r²SCAN predicts that a Zn atom (bonded to 4 O at 1.96 to 2.03 Å) in amorphous InGaZnO4 of low density (5.53 g/cm³) (defect-free, quenched sample 5) (remark: such values missed their lab check; a learned potential made the glass) has a ⁶⁷Zn quadrupole coupling C_Q (eQV_zz/h) of 14.4 MHz and an asymmetry parameter η of the electric field gradient tensor of 0.53.